SrPdSb2O6 (R3, #146), cell parameters taken from SrPdBi2O6
functional: PBEsol
remark: doubtful
harmonic mean of the directional hole effective masses: 5.509 m₀